At the collision-limit rate theory on PBE0-D3(BJ)//ωB97X-D3(BJ) level, the gas-phase ligand exchange Mo((CH3)3CN)2Cl2 + BH3 → MoH((CH3)3CN)2Cl + BH2Cl (remark: not checked against measurements; no saddle was found, and the real rate may be far lower; the pair may be trapped as a complex) shows a base-10 logarithm of an upper limit to the limiting high-pressure rate constant k∞ in cm³ molecule⁻¹ s⁻¹ at 100 °C of -11.8, a base-10 logarithm of an upper limit to the limiting high-pressure rate constant k∞ in cm³ molecule⁻¹ s⁻¹ at 200 °C of -11.0, a base-10 logarithm of an upper limit to the limiting high-pressure rate constant k∞ in cm³ molecule⁻¹ s⁻¹ at 300 °C of -10.4 and a base-10 logarithm of an upper limit to the limiting high-pressure rate constant k∞ in cm³ molecule⁻¹ s⁻¹ at 400 °C of -10.1.
According to collision-limit rate theory on PW6B95-D3(BJ)//ωB97X-D3(BJ), the reaction of Nb(CH3O)3F2 with CH3OH to form Nb(CH3O)4F and HF in the gas phase (remark: the same calculation in ωB97M-V missed its lab check on rates; no saddle was found, and the real rate may be far lower; a second search found a slower path, over a saddle) has a base-10 logarithm of an upper limit to the limiting high-pressure rate constant k∞ in cm³ molecule⁻¹ s⁻¹ at 100 °C of -14.0, a base-10 logarithm of an upper limit to the limiting high-pressure rate constant k∞ in cm³ molecule⁻¹ s⁻¹ at 200 °C of -13.2, a base-10 logarithm of an upper limit to the limiting high-pressure rate constant k∞ in cm³ molecule⁻¹ s⁻¹ at 300 °C of -12.7 and a base-10 logarithm of an upper limit to the limiting high-pressure rate constant k∞ in cm³ molecule⁻¹ s⁻¹ at 400 °C of -12.3.
According to collision-limit rate theory on ωB97M-V//ωB97X-D3(BJ), the gas-phase protolysis Hf(NH2)2F2 + NH3 → Hf(NH2)3F + HF (remark: this method missed its lab check on rates; no saddle was found, and the real rate may be far lower) has a base-10 logarithm of an upper limit to the limiting high-pressure rate constant k∞ in cm³ molecule⁻¹ s⁻¹ at 100 °C of -25.7, a base-10 logarithm of an upper limit to the limiting high-pressure rate constant k∞ in cm³ molecule⁻¹ s⁻¹ at 200 °C of -22.2, a base-10 logarithm of an upper limit to the limiting high-pressure rate constant k∞ in cm³ molecule⁻¹ s⁻¹ at 300 °C of -19.9 and a base-10 logarithm of an upper limit to the limiting high-pressure rate constant k∞ in cm³ molecule⁻¹ s⁻¹ at 400 °C of -18.3.
At the collision-limit rate theory on ωB97M-V//ωB97X-D3(BJ) level, the protonolysis channel of the gas-phase IrCl(CO)3 + (CH3)2NNH2 reaction leading to Ir(CH3N(CH3)NH)(CO)3 + HCl (remark: this method missed its lab check on rates; no saddle was found, and the real rate may be far lower) shows a base-10 logarithm of an upper limit to the limiting high-pressure rate constant k∞ in cm³ molecule⁻¹ s⁻¹ at 100 °C of -21.9, a base-10 logarithm of an upper limit to the limiting high-pressure rate constant k∞ in cm³ molecule⁻¹ s⁻¹ at 200 °C of -19.6, a base-10 logarithm of an upper limit to the limiting high-pressure rate constant k∞ in cm³ molecule⁻¹ s⁻¹ at 300 °C of -18.1 and a base-10 logarithm of an upper limit to the limiting high-pressure rate constant k∞ in cm³ molecule⁻¹ s⁻¹ at 400 °C of -17.0.
At the collision theory for hard spheres 5 Å across level, the gas-phase ligand exchange Co(Me-amd)2 + AlH3 → CoH(Me-amd) + AlH2(Me-amd) (Me-amd: N,N'-dimethylacetamidinate) (remark: not checked against measurements; no saddle was found, and the real rate may be far lower; the pair may be trapped as a complex) shows a base-10 logarithm of an upper limit to the limiting high-pressure rate constant k∞ in cm³ molecule⁻¹ s⁻¹ at 100 °C of -9.4, a base-10 logarithm of an upper limit to the limiting high-pressure rate constant k∞ in cm³ molecule⁻¹ s⁻¹ at 200 °C of -9.3, a base-10 logarithm of an upper limit to the limiting high-pressure rate constant k∞ in cm³ molecule⁻¹ s⁻¹ at 300 °C of -9.3 and a base-10 logarithm of an upper limit to the limiting high-pressure rate constant k∞ in cm³ molecule⁻¹ s⁻¹ at 400 °C of -9.2.
According to collision-limit rate theory on ωB97M-V//ωB97X-D3(BJ), the reaction of Sc(NH2)2Br with NH3 to form Sc(NH2)3 and HBr in the gas phase (remark: this method missed its lab check on rates; no saddle was found, and the real rate may be far lower; the pair may be trapped as a complex) has a base-10 logarithm of an upper limit to the limiting high-pressure rate constant k∞ in cm³ molecule⁻¹ s⁻¹ at 100 °C of -27.2, a base-10 logarithm of an upper limit to the limiting high-pressure rate constant k∞ in cm³ molecule⁻¹ s⁻¹ at 200 °C of -23.4, a base-10 logarithm of an upper limit to the limiting high-pressure rate constant k∞ in cm³ molecule⁻¹ s⁻¹ at 300 °C of -20.9 and a base-10 logarithm of an upper limit to the limiting high-pressure rate constant k∞ in cm³ molecule⁻¹ s⁻¹ at 400 °C of -19.1.
At the collision-limit rate theory on ωB97M-V//ωB97X-D3(BJ) level, the gas-phase protolysis of the rhodium hexafluoroacetylacetonate Rh(hfac)(CO)2 by H2O2 to Rh(OOH)(CO)2 + enol Hhfac (Hhfac: hexafluoroacetylacetone (enol), hfac: hexafluoroacetylacetonate) (remark: this method missed its lab check on rates; no saddle was found, and the real rate may be far lower; a second search found a slower path, over a saddle) shows a base-10 logarithm of an upper limit to the limiting high-pressure rate constant k∞ in cm³ molecule⁻¹ s⁻¹ at 100 °C of -22.4, a base-10 logarithm of an upper limit to the limiting high-pressure rate constant k∞ in cm³ molecule⁻¹ s⁻¹ at 200 °C of -19.2, a base-10 logarithm of an upper limit to the limiting high-pressure rate constant k∞ in cm³ molecule⁻¹ s⁻¹ at 300 °C of -17.1 and a base-10 logarithm of an upper limit to the limiting high-pressure rate constant k∞ in cm³ molecule⁻¹ s⁻¹ at 400 °C of -15.6.
According to collision-limit rate theory on r2SCAN-D4//ωB97X-D3(BJ), the gas-phase ligand exchange ZrHF3 + AlH3 → ZrH2F2 + AlH2F (remark: not checked against measurements; no saddle was found, and the real rate may be far lower; the pair may be trapped as a complex) has a base-10 logarithm of an upper limit to the limiting high-pressure rate constant k∞ in cm³ molecule⁻¹ s⁻¹ at 100 °C of -15.5, a base-10 logarithm of an upper limit to the limiting high-pressure rate constant k∞ in cm³ molecule⁻¹ s⁻¹ at 200 °C of -14.0, a base-10 logarithm of an upper limit to the limiting high-pressure rate constant k∞ in cm³ molecule⁻¹ s⁻¹ at 300 °C of -13.0 and a base-10 logarithm of an upper limit to the limiting high-pressure rate constant k∞ in cm³ molecule⁻¹ s⁻¹ at 400 °C of -12.3.
According to collision-limit rate theory on PW6B95-D3(BJ)//ωB97X-D3(BJ), the gas-phase ligand-exchange reaction Hf(CH3)3F + Al(CH3)3 → Hf(CH3)4 + Al(CH3)2F (remark: not checked against measurements; no saddle was found, and the real rate may be far lower) has a base-10 logarithm of an upper limit to the limiting high-pressure rate constant k∞ in cm³ molecule⁻¹ s⁻¹ at 100 °C of -15.1, a base-10 logarithm of an upper limit to the limiting high-pressure rate constant k∞ in cm³ molecule⁻¹ s⁻¹ at 200 °C of -13.9, a base-10 logarithm of an upper limit to the limiting high-pressure rate constant k∞ in cm³ molecule⁻¹ s⁻¹ at 300 °C of -13.1 and a base-10 logarithm of an upper limit to the limiting high-pressure rate constant k∞ in cm³ molecule⁻¹ s⁻¹ at 400 °C of -12.5.
At the collision-limit rate theory on PBE0-D3(BJ)//ωB97X-D3(BJ) level, the protonolysis channel of the gas-phase HfF4 + (CH3)3CNH2 reaction leading to Hf((CH3)3CNH)F3 + HF (remark: the same calculation in ωB97M-V missed its lab check on rates; no saddle was found, and the real rate may be far lower) shows a base-10 logarithm of an upper limit to the limiting high-pressure rate constant k∞ in cm³ molecule⁻¹ s⁻¹ at 100 °C of -23.2, a base-10 logarithm of an upper limit to the limiting high-pressure rate constant k∞ in cm³ molecule⁻¹ s⁻¹ at 200 °C of -20.5, a base-10 logarithm of an upper limit to the limiting high-pressure rate constant k∞ in cm³ molecule⁻¹ s⁻¹ at 300 °C of -18.7 and a base-10 logarithm of an upper limit to the limiting high-pressure rate constant k∞ in cm³ molecule⁻¹ s⁻¹ at 400 °C of -17.5.
According to collision-limit rate theory on r2SCAN-D4//ωB97X-D3(BJ), the gas-phase ligand-exchange reaction WH2(O)Cl2 + BH3 → WH3(O)Cl + BH2Cl (remark: not checked against measurements; no saddle was found, and the real rate may be far lower) has a base-10 logarithm of an upper limit to the limiting high-pressure rate constant k∞ in cm³ molecule⁻¹ s⁻¹ at 100 °C of -9.9, a base-10 logarithm of an upper limit to the limiting high-pressure rate constant k∞ in cm³ molecule⁻¹ s⁻¹ at 200 °C of -9.7, a base-10 logarithm of an upper limit to the limiting high-pressure rate constant k∞ in cm³ molecule⁻¹ s⁻¹ at 300 °C of -9.5 and a base-10 logarithm of an upper limit to the limiting high-pressure rate constant k∞ in cm³ molecule⁻¹ s⁻¹ at 400 °C of -9.4.
At the collision-limit rate theory on PBE0-D3(BJ)//ωB97X-D3(BJ) level, the gas-phase ligand-exchange reaction HfH3F + BH3 → HfH4 + BH2F (remark: not checked against measurements; no saddle was found, and the real rate may be far lower; the pair may be trapped as a complex) shows a base-10 logarithm of an upper limit to the limiting high-pressure rate constant k∞ in cm³ molecule⁻¹ s⁻¹ at 100 °C of -23.6, a base-10 logarithm of an upper limit to the limiting high-pressure rate constant k∞ in cm³ molecule⁻¹ s⁻¹ at 200 °C of -20.6, a base-10 logarithm of an upper limit to the limiting high-pressure rate constant k∞ in cm³ molecule⁻¹ s⁻¹ at 300 °C of -18.6 and a base-10 logarithm of an upper limit to the limiting high-pressure rate constant k∞ in cm³ molecule⁻¹ s⁻¹ at 400 °C of -17.2.